DFT results

orthorhombic GeLaPt2Si (Pmm2) by PBEsol => formation energy from the elements -1.1 eV/atom
SnSe2 (Fd-3m) by PW91 (remark: doubtful: it includes the strain energy of another functional's geometry) => formation energy from the elements -0.3 eV/atom [experiment: SnSe2 (P-3m1): formation enthalpy = -121.34 kJ/mol]